DFT results

GGA-PBEsol gives HfTa₇C₅ (space group R3m) a N(E) within ~0.4 eV of E_F of 0.410 states/eV per atom and an enthalpy of mixing ΔH_mix from the R-3m end members Hf₈C₅ and Ta₈C₅ of -11.77 meV per atom. GGA-PBEsol gives HfTaAlC (space group P-3m1) a N(E) within ~0.4 eV of E_F of 0.326 states/eV per atom. GGA-PBEsol predicts that Zr₃CN₂ (space group P-1) has a N(E) within ~0.4 eV of E_F of 0.280 states/eV per atom. GGA-PBE predicts that theta-TaN (space group P-6m2) has a N(E) within ~0.4 eV of E_F of 0.051 states/eV per atom. r²SCAN gives WTiRu₂O₈ (space group Cmm2) a N(E) within ~0.4 eV of E_F of 0.368 states/eV per atom. revPBE predicts that MgZnBiSbN₄ (space group I-4m2) has a N(E) within ~0.4 eV of E_F of 0.204 states/eV per atom. GGA-PBEsol gives Si₃CGe₂ (space group I-4m2) a N(E) within ~0.4 eV of E_F of 0.142 states/eV per atom. GGA-PBEsol gives Nb substituting for Hf in FeB-type HfSi (space group Pnma) (6.25% Nb) a N(E) within ~0.4 eV of E_F of 0.294 states/eV per atom. GGA-PBEsol predicts that a substitutional Cr impurity at the Ir site in pyrite IrO₂ (1 in 8) has a N(E) within ~0.4 eV of E_F of 0.536 states/eV per atom, a spin polarization P close to the Fermi level of 9.20 %, a total magnetic moment per cell of 0.400 Bohr magnetons and a largest single-site spin moment (m_max) of 1.699 Bohr magnetons. GGA-PBEsol predicts that neutral In on the Mn site in InMnO₃ (space group P6₃/mmc) (30-atom cell) (remark: not the ground state) has a N(E) within ~0.4 eV of E_F of 0.134 states/eV per atom, a spin polarization P close to the Fermi level of 24.23 %, a total magnetic moment per cell of 19.24 Bohr magnetons and a largest single-site spin moment (m_max) of 3.031 Bohr magnetons. LDA gives a substitutional Br impurity at the Se site (site 2 of 3) in PtSeTe (space group Cm) (1 in 9) a N(E) within ~0.4 eV of E_F of 0.392 states/eV per atom. GGA-PBE gives Cd₃In (space group Pm-3m) a N(E) within ~0.4 eV of E_F of 0.363 states/eV per atom. r2SCAN+rVV10 gives NbWS₂Se₂ (space group P-6m2) a N(E) within ~0.4 eV of E_F of 0.366 states/eV per atom. r²SCAN predicts that Ti substituting for W in WMo3N4 (space group P-3m1) (1 in 4) has a N(E) within ~0.4 eV of E_F of 0.383 states/eV per atom. r²SCAN gives a substitutional B impurity at the C site (site 2 of 3) in ordered Ta₀.₈Nb₀.₂C (space group R-3m) (6.67% B) a N(E) within ~0.4 eV of E_F of 0.322 states/eV per atom. LDA predicts that a substitutional B impurity at the C site (site 3 of 3) in Si₄C₃Ge (space group Pm) (16.7% B) has a N(E) within ~0.4 eV of E_F of 0.077 states/eV per atom. LDA gives a neutral Te vacancy in CrSeTe (space group P3m1) (27-atom cell) a N(E) within ~0.4 eV of E_F of 0.519 states/eV per atom, a spin polarization P close to the Fermi level of 59.69 %, a total magnetic moment per cell of 21.64 Bohr magnetons and a largest single-site spin moment (m_max) of 3.004 Bohr magnetons. GGA-PBE gives a substitutional Zn impurity at the In site in AuInGa (space group F-43m) (1 in 8) (remark: doubtful) a N(E) within ~0.4 eV of E_F of 0.305 states/eV per atom. GGA-PBE gives BiSb (space group Pm-3m) (remark: doubtful) a N(E) within ~0.4 eV of E_F of 0.613 states/eV per atom. GGA-PBEsol gives a substitutional P impurity at the C site (next to 6 Ta) in Zr₃Ta₄C₇ (space group C2/m) (14.3% P) a N(E) within ~0.4 eV of E_F of 0.305 states/eV per atom. GGA-PBEsol gives a substitutional Ba impurity at the Rb site in Rb₂Hg₇ (space group P-3m1) (16.7% Ba) a N(E) within ~0.4 eV of E_F of 0.383 states/eV per atom. optB88-vdW gives PbCaTa₂O₆ (space group I-42m) a N(E) within ~0.4 eV of E_F of 0.342 states/eV per atom. LDA (VWN) predicts that a substitutional Cr impurity at the W site in WMo₂ (space group P-3m1) (11.1% Cr) has a N(E) within ~0.4 eV of E_F of 0.650 states/eV per atom. PBE+D3(BJ) predicts that a neutral O interstitial in NbWS3Se (space group P3m1) (24-atom cell) has a N(E) within ~0.4 eV of E_F of 0.226 states/eV per atom.